Simulation summary

Task: estimate the ωB97X-D3(BJ) result for gaseous InMeBr2 (name: dibromo(methyl)indium).
Answer: Hirshfeld charge on In 0.58 e, Hirshfeld partial charge on the methyl (Me) ligand -0.10 e and Hirshfeld partial charge on each bromine atom -0.24 e

Task: estimate the ωB97X-D3(BJ) result for gaseous InMe(nBu) (name: butyl(methyl)indium).
Answer: Hirshfeld charge on In 0.32 e, Hirshfeld partial charge on the methyl (Me) ligand -0.20 e, Hirshfeld charge on the butyl ligand -0.13 e, Hirshfeld atomic spin population of indium 0.70, Hirshfeld-partitioned spin population of the methyl fragment 0.13 and Hirshfeld spin population on the butyl ligand 0.17

Q: What does ωB97X-D3(BJ) give for gaseous In(NH3)⁺ (singlet, cation of: ammineindium)?
A: The Hirshfeld charge on In is 0.73 e and the Hirshfeld charge of the ammine ligand is 0.27 e.

Q: What does ωB97X-D3(BJ) give for gaseous InHMe2⁺ (doublet, cation of: hydridodimethylindium)?
A: The Hirshfeld charge on In is 0.82 e, the Hirshfeld charge q of the H atom bonded only to the central In is -0.05 e, the least positive Hirshfeld group charge among the methyl ligands is 0.00 e, the q_max (Hirshfeld, single CH3 ligand) is 0.22 e, the Hirshfeld atomic spin population of indium is 0.15 and the Hirshfeld ρ_s of the terminal H at the central In is 0.02.

Task: estimate the ωB97X-D3(BJ) result for gaseous InMe2(SiMe3)⁻ (doublet, anion of: dimethyl(trimethylsilyl)indium).
Answer: Hirshfeld charge on In 0.04 e, Hirshfeld charge per methyl ligand -0.35 e, Hirshfeld charge on the trimethylsilyl ligand -0.34 e, Hirshfeld atomic spin population of indium 0.71, Hirshfeld spin on each CH₃ ligand 0.07 and Hirshfeld spin population on the trimethylsilyl ligand 0.15

Task: estimate the ωB97X-D3(BJ) result for gaseous In(NMe3)⁺ (singlet, cation of: (trimethylamine)indium).
Answer: Hirshfeld charge on In 0.62 e and Hirshfeld charge on the trimethylamine ligand 0.37 e

Task: estimate the ωB97X-D3(BJ) result for gaseous In(NHMe)⁻ (doublet, anion of: (methylamido)indium) (remark: more diffuse functions might bind the anion more).
Answer: Hirshfeld charge on In -0.52 e, Hirshfeld charge on the methylamido ligand -0.48 e, Hirshfeld atomic spin population of indium 0.91 and Hirshfeld spin population on the methylamido ligand 0.09

Q: What does ωB97X-D3(BJ) give for gaseous In(NCO)⁺ (doublet, cation of: (isocyanato)indium)?
A: The Hirshfeld charge on In is 0.82 e, the Hirshfeld charge on the isocyanato ligand is 0.17 e, the Hirshfeld atomic spin population of indium is 0.01 and the Hirshfeld spin population on the isocyanato ligand is 0.99.

Q: What does ωB97X-D3(BJ) give for gaseous InI⁻ (doublet, anion of: indium monoiodide)?
A: The Hirshfeld charge on In is -0.46 e, the Hirshfeld charge on I is -0.54 e, the Hirshfeld atomic spin population of indium is 0.93 and the Hirshfeld atomic spin population of iodine is 0.07.

Task: estimate the ωB97X-D3(BJ) result for gaseous InI3⁺ (doublet, cation of: indium triiodide).
Answer: Hirshfeld charge on In 0.56 e, least positive Hirshfeld partial charge among the iodine atoms 0.08 e, highest Hirshfeld charge on any I atom 0.18 e, Hirshfeld atomic spin population of indium 0.01, lowest Hirshfeld spin population on a single I atom 0.00 and maximum Hirshfeld net spin (α − β) at any one iodine centre 0.50

Q: What does ωB97X-D3(BJ) give for gaseous InCl(NEt2) (name: chloro(diethylamido)indium)?
A: The Hirshfeld charge on In is 0.24 e, the Hirshfeld charge on Cl is -0.40 e, the q_Hirshfeld(NEt2) is 0.16 e, the Hirshfeld atomic spin population of indium is 0.01, the Hirshfeld atomic spin population of chlorine is 0.02 and the Hirshfeld spin population ρ_s(NEt₂) is 0.97.

Task: estimate the ωB97X-D3(BJ) result for gaseous In(OH)2⁺ (singlet, cation of: dihydroxoindium).
Answer: Hirshfeld charge on In 1.20 e and charge on each hydroxyl ligand (Hirshfeld) -0.10 e

Q: What does ωB97X-D3(BJ) give for gaseous InMe2(SiCl3) (name: dimethyl(trichlorosilyl)indium)?
A: The Hirshfeld charge on In is 0.52 e, the Hirshfeld charge per methyl ligand is -0.16 e and the Hirshfeld charge on the trichlorosilyl ligand is -0.20 e.

Task: estimate the ωB97X-D3(BJ) result for gaseous InMe2Cl⁺ (doublet, cation of: chlorodimethylindium).
Answer: Hirshfeld charge on In 0.82 e, least positive Hirshfeld group charge among the methyl ligands 0.06 e, q_max (Hirshfeld, single CH3 ligand) 0.24 e, Hirshfeld charge on Cl -0.12 e, Hirshfeld atomic spin population of indium 0.13 and lowest spin population on any one methyl ligand from Hirshfeld analysis 0.09

Q: What does ωB97X-D3(BJ) give for gaseous InCl2(NEt2)⁺ (doublet, cation of: dichloro(diethylamido)indium) (remark: the ion is at best metastable)?
A: The Hirshfeld charge on In is 0.71 e, the Hirshfeld partial charge on each chlorine atom is -0.15 e, the q_Hirshfeld(NEt2) is 0.59 e, the Hirshfeld atomic spin population of indium is 0.02, the Hirshfeld spin population on each Cl atom is 0.00 and the Hirshfeld spin population ρ_s(NEt₂) is 0.97.

Q: What does ωB97X-D3(BJ) give for gaseous InH(OtBu)⁻ (singlet, anion of: (tert-butoxo)hydridoindium)?
A: The Hirshfeld charge on In is -0.13 e, the Hirshfeld charge q of the H atom bonded only to the central In is -0.27 e and the Hirshfeld (stockholder) charge of the t-butoxy moiety is -0.60 e.

Task: estimate the ωB97X-D3(BJ) result for gaseous InMe(iBu)⁻ (singlet, anion of: isobutyl(methyl)indium).
Answer: Hirshfeld charge on In -0.12 e, Hirshfeld partial charge on the methyl (Me) ligand -0.41 e and Hirshfeld charge on the isobutyl ligand -0.46 e

Q: What does ωB97X-D3(BJ) give for gaseous InMe2(NC4H8)⁺ (doublet, cation of: dimethyl(pyrrolidino)indium)?
A: The Hirshfeld charge on In is 0.74 e, the Hirshfeld charge per methyl ligand is -0.07 e, the Hirshfeld charge on the pyrrolidino ligand is 0.39 e, the Hirshfeld atomic spin population of indium is 0.03, the Hirshfeld spin on each CH₃ ligand is 0 and the Hirshfeld spin population on the pyrrolidino ligand is 0.98.

Q: What does ωB97X-D3(BJ) give for gaseous InMe2(acac)⁻ (doublet, anion of: (acetylacetonato)dimethylindium)?
A: The Hirshfeld charge on In is 0.60 e, the Hirshfeld charge per methyl ligand is -0.28 e, the sum of Hirshfeld atomic charges over the acetylacetonate ligand is -1.04 e, the Hirshfeld atomic spin population of indium is 0.02, the Hirshfeld spin on each CH₃ ligand is 0 and the Hirshfeld spin population on the acetylacetonato ligand is 0.97.

Q: What does ωB97X-D3(BJ) give for gaseous InH(NMe2)2 (name: bis(dimethylamido)hydridoindium)?
A: The Hirshfeld charge on In is 0.57 e, the Hirshfeld charge q of the H atom bonded only to the central In is -0.13 e and the charge per NMe2 ligand (Hirshfeld) is -0.22 e.

Q: What does ωB97X-D3(BJ) give for gaseous InMe2(NMe2)⁻ (doublet, anion of: (dimethylamido)dimethylindium)?
A: The Hirshfeld charge on In is 0.16 e, the Hirshfeld charge per methyl ligand is -0.34 e, the Hirshfeld group charge q(NMe₂) is -0.47 e, the Hirshfeld atomic spin population of indium is 0.70, the Hirshfeld spin on each CH₃ ligand is 0.1 and the Hirshfeld spin density on the NMe2 ligand is 0.10.

Q: What does ωB97X-D3(BJ) give for gaseous InH2 (name: indium dihydride)?
A: The Hirshfeld charge on In is 0.30 e, the Hirshfeld partial charge on each hydrogen atom is -0.15 e, the Hirshfeld atomic spin population of indium is 0.78 and the Hirshfeld spin population on each H atom is 0.11.

Q: What does ωB97X-D3(BJ) give for gaseous InMe(nPr)⁻ (singlet, anion of: methyl(propyl)indium)?
A: The Hirshfeld charge on In is -0.16 e, the Hirshfeld partial charge on the methyl (Me) ligand is -0.41 e and the Hirshfeld charge on the propyl ligand is -0.44 e.

Task: estimate the ωB97X-D3(BJ) result for gaseous InOF⁺ (doublet, cation of: fluorooxoindium).
Answer: Hirshfeld charge on In 1.31 e, Hirshfeld charge on O -0.10 e, Hirshfeld charge on F -0.21 e, Hirshfeld atomic spin population of indium 0.02, Hirshfeld atomic spin population of oxygen 0.99 and Hirshfeld atomic spin population of fluorine -0.01

Q: What does ωB97X-D3(BJ) give for gaseous InMeCl2⁺ (doublet, cation of: dichloro(methyl)indium)?
A: The Hirshfeld charge on In is 0.85 e, the Hirshfeld partial charge on the methyl (Me) ligand is 0.28 e, the Hirshfeld partial charge on each chlorine atom is -0.07 e, the Hirshfeld atomic spin population of indium is 0.13, the Hirshfeld-partitioned spin population of the methyl fragment is 0.70 and the Hirshfeld spin population on each Cl atom is 0.08.

Q: What does ωB97X-D3(BJ) give for gaseous InMe2(SH) (name: dimethyl(sulfanyl)indium)?
A: The Hirshfeld charge on In is 0.58 e, the Hirshfeld charge per methyl ligand is -0.17 e and the Hirshfeld charge q(SH) is -0.24 e.

Q: What does ωB97X-D3(BJ) give for gaseous InH3(AsH3)⁺ (doublet, in loosely held pieces, cation of: (arsine)trihydridoindium)?
A: The Hirshfeld charge on In is 0.55 e and the Hirshfeld atomic spin population of indium is 0.69.

Q: What does ωB97X-D3(BJ) give for gaseous InMe(SMe)⁺ (singlet, cation of: (methanethiolato)(methyl)indium)?
A: The Hirshfeld charge on In is 0.87 e, the Hirshfeld partial charge on the methyl (Me) ligand is 0.04 e and the Hirshfeld charge on the methanethiolato ligand is 0.08 e.

Q: What does ωB97X-D3(BJ) give for gaseous InMe2(SiH3)⁻ (doublet, anion of: dimethyl(silyl)indium)?
A: The Hirshfeld charge on In is 0.07 e, the Hirshfeld charge per methyl ligand is -0.34 e, the silyl Hirshfeld charge is -0.39 e, the Hirshfeld atomic spin population of indium is 0.71, the Hirshfeld spin on each CH₃ ligand is 0.08 and the SiH3 group spin population (Hirshfeld) is 0.14.

Q: What does ωB97X-D3(BJ) give for gaseous InMe(OH) (name: hydroxo(methyl)indium)?
A: The Hirshfeld charge on In is 0.46 e, the Hirshfeld partial charge on the methyl (Me) ligand is -0.14 e, the Hirshfeld charge on the OH ligand is -0.32 e, the Hirshfeld atomic spin population of indium is 0.66, the Hirshfeld-partitioned spin population of the methyl fragment is 0.23 and the Hirshfeld spin population of the OH ligand is 0.11.

Task: estimate the ωB97X-D3(BJ) result for gaseous InH(OtBu)⁺ (singlet, cation of: (tert-butoxo)hydridoindium).
Answer: Hirshfeld charge on In 0.97 e, Hirshfeld charge q of the H atom bonded only to the central In 0.00 e and Hirshfeld (stockholder) charge of the t-butoxy moiety 0.03 e

Task: estimate the ωB97X-D3(BJ) result for gaseous InH2(NEtMe) (name: (ethylmethylamido)dihydridoindium).
Answer: Hirshfeld charge on In 0.48 e, net Hirshfeld charge on each monatomic H ligand of the central In -0.14 e and stockholder (Hirshfeld) charge on the ethyl(methyl)amido ligand -0.20 e